Simulation summary

Q: What does GGA-PBEsol give for Fe3Pb (P63/mmc)?
A: The net moment is 1.77 μB per atom.

Q: What does GGA-PBEsol give for B6Bi (R-3m)?
A: The mean electron mass is 0.15 electron masses.

As measured, ReO3 (Pm-3m) has a Debye temperature of 460 K (ReO3 type, calorimetric, from low-temperature specific heat).
Task: estimate the r²SCAN result for cubic rhenium trioxide (Pm-3m).
Answer: elastic Debye temperature 598.3 K

In the lab, HgSe (F-43m) shows a band gap of 0.0 eV (zero-gap material).
Q: What does SCAN0 give for zinc-blende HgSe (F-43m)?
A: The calculated band gap is 0.45 eV.

Task: estimate the r²SCAN result for SrLaRu2Si2 (P4mm).
Answer: energy of formation -0.74 eV per atom

Task: estimate the HSE result for delafossite YCuO2 (R-3m) (under biaxial strain of -1.2% in the (10-10) plane).
Answer: strain normal to the (10-10) plane 0.959 %

Q: What does PET-OMat-S+D3(BJ) (machine-learned potential) give for Pb4H6Cl10Si4 (P-1)?
A: The volume is 25.7 Å³ per atom.

Task: estimate the GGA-PBEsol result for ordered Ba0.5Sr0.5Te (P4/mmm).
Answer: energy of formation -1.74 eV per atom